[PBEsol on r²SCAN geometries] substitutional Li on the Ti site in amorphous Ti42C17N41, mean over sites (remark: not checked against measurements; a learned potential made the glass; only 1 site gave a value; sites were chosen for an easy hop of the host's atom): binding energy to a neighbouring Ti vacancy (positive if they attract) = 0.36 eV, activation energy of the vacancy hop relative to Ti's own (barrier difference less binding) = -1.14 eV
[r²SCAN-D4/SMD//B3LYP-D4] the aqueous cleavage of the Ge-H bond of GeH3-H by HF2⁻ with NH4⁺, 3 further explicit waters, etchant at 1 mol/L, its parts already together, direct path with no adduct (remark: this method missed its lab check; ωB97M-V's barriers for Ge and SiGe are far above those from measured etch rates): Gibbs energy barrier at 25 °C (largest rise from the reactants or any minimum reached first) = 114.8 kJ/mol, log10 of the Eyring rate per bond in s⁻¹ (25 °C, 1 mol/L of preassociated etchant) = -7.3
[optB88-vdW//rev-vdW-DF2] NiCp2 adsorbed on Ni/Si-terminated NiSi(111) precovered with 7.8 Ni per nm², 1.54 nm² cell (remark: the same calculation in rev-vdW-DF2 missed its lab check on clean surfaces; an adsorbate's ring lies on the surface, and has nearly left its metal): adsorption energy (negative if bound) = -3.23 eV
[DFT-HSE06] LiNbO3-type LiO3Ta, palladium atom occupying a tantalum lattice site (PdTa) (remark: a charge may not be stable): emission width at 300 K (hole capture at charge -2) = 0.74 eV
[transition-state theory on PBEsol] a single Ni adatom at an A step (with a square microfacet) of Rh(111) (remark: the same calculation in r2SCAN+rVV10 missed its lab check on barriers; only a scale, as the barrier is under 3 kT): rate per path of hopping on the terrace (400 °C) = 1.9e+11 s⁻¹
[PBEsol ΔSCF on HSE06 geometries] a-SiO2/β-Ga2O3(-201), O atom (bonded to 2 Si at 1.64 to 1.66 Å with an angle of 131°; 5.0 Å from the defect's centre; 1.5 Å into the amorphous SiO2 from the interface) at interstitial H (charge +1; 0.3 Å into the β-Ga2O3 from the interface) in a stack (remark: atoms' shifts narrowly missed their lab check; one small model of the interface; a lower structure may be missing; includes this model's interface dipole): core-level O 1s binding-energy shift (relative to the mean line inside the β-Ga2O3 without the defect) = 1.80 eV, initial-state part of the O 1s shift (relative to the mean line inside the β-Ga2O3 without the defect) = 0.64 eV, final-state (screening) part of the O 1s shift (relative to the mean line inside the β-Ga2O3 without the defect) = 1.16 eV
[r²SCAN+rVV10] Ru(0001) (clean surface), surface Ru atom (bonded to H and 9 Ru; level with the adsorbate-free surface's top heavy atom; one of 2 alike) beside intact adsorbed Ta(NtBu)(NEt2)3, coverage 0.63 per nm²: bond length Ru-H = 2.01 Å, shortest bond length Ru-Ru = 2.55 Å, longest bond length Ru-Ru = 2.74 Å
[DFT-r2SCAN] amorphous indium gallium zinc oxide with an atomic ratio of In:Ga:Zn = 2:3:1, O atom (bonded to 3 In and 1 Ga; to 2 In and 1 Ga without the defect; 3.88 Å from the defect) at an O vacancy (charge +2; the missing O was bonded to 2 In, 1 Ga and 1 Zn; nearest metals In at 2.1 Å, Ga at 2.2 Å, In at 2.3 Å, Zn at 2.6 Å and In at 3.2 Å) (remark: not checked against measurements; a learned potential made the glass; without the cell's charged background, about 0.2 eV higher per unit of positive charge; with the core hole its sign may differ): initial-state O 1s binding-energy shift (relative to its element's mean in the defect-free film) = 0.37 eV, initial-state O 1s binding-energy shift (relative to the same atom without the defect) = 0.22 eV